PBEsol (partly with r2SCAN force constants) + T-matrix and Boltzmann transport run on 3C-SiC, Mn-for-C substitution, net charge +2, 3 unpaired e⁻, Mn relaxes off-site to a V-Mn_i-like complex, no scattering by free electrons or holes (remark: the same calculation in r2SCAN missed its lab check on dopants that give free carriers; the defect's scattering is probably a little low; leaves out scattering by the defect's spin or reorientation; may not be converged in the phonon mesh; rough, as it's largely extrapolated to long waves; from a small supercell, whose images affect the defect strongly) finished: phonon heat conductivity for 1 × 10²¹ defects per cubic centimeter at 300 K = 55.5 W m⁻¹ K⁻¹